Ga$_{5}$InAs$_{6}$ (Pmm2), neutral Ga monovacancy (VGa) (site 1 of 3), 24-atom host supercell, chemical potentials taken from the elemental phases / MACE-MPA-0 (machine-learned potential) / formation energy: 2.38 eV
Cd$_{6}$SSe$_{5}$ (R3), neutral Cd monovacancy (VCd) (site 4 of 4), 24-atom supercell / r2SCAN (remark: doubtful: the moment doesn't fit the electron count, so bands are partly filled on this k-mesh) / total spin magnetic moment of the cell: 1.482 μ_B / highest spin magnetic moment among all atomic sites: 0.253 μ_B